AlN(10-10), with one OH on each top Al and one H on each top N, Cl atom (bonded to Ti; one of 4 alike) of intact adsorbed TiCl4, coverage 1.08 per nm² by PBEsol ΔSCF on r2SCAN+rVV10 geometries (remark: its lab check passed, but had no case like this; the surface is metastable, as it has a lower form) → Cl 2p3/2 binding energy (referenced to the vacuum level of the adsorbate-free surface, calibrated to one measured line) 203.00 eV
fluorinated m-HfO$_{2}$($\bar{1}$11) at a coverage of 18.3 F atoms nm⁻², Cl atom (bonded to Al, and to Hf of the surface) of intact adsorbed AlMe2Cl, surface coverage 0.76 nm⁻² by PBEsol ΔSCF on r2SCAN+rVV10 geometries (remark: its lab check passed, but had no case like this; the surface is metastable, as it has a lower form; a bond of the surface opens) → Cl 2p3/2 binding energy (referenced to the vacuum level of the adsorbate-free surface, calibrated to one measured line) 205.21 eV
(101) surface of α-cristobalite SiO$_{2}$ with a single-silanol density of 4.9 nm⁻², Cl atom (in a molecule with no bond to the surface; bonded to Hf; one of 2 alike) of intact adsorbed HfCp2Cl2, surface coverage 0.61 nm⁻² by PBEsol ΔSCF on r2SCAN+rVV10 geometries (remark: its lab check passed, but had no case like this) → Cl 2p3/2 binding energy (referenced to the vacuum level of the adsorbate-free surface, calibrated to one measured line) 204.34 eV
2×1-reconstructed Ge(100) slab with both atoms of every dimer singly Cl-terminated, surface Cl atom (bonded to Hf of the adsorbate; 0.1 Å above the adsorbate-free surface's top heavy atom) beside reacted Hf(NMe2)4 (turned into C8H24ClHfN4 (with Cl from the slab, on Ge)), surface coverage 0.78 nm⁻² by HSE06 ΔSCF on r2SCAN+rVV10 geometries (remark: its lab check passed, but had no case like this; other products may be lower) → Cl 2p3/2 binding energy (referenced to the vacuum level of the adsorbate-free surface, calibrated to one measured line) 203.50 eV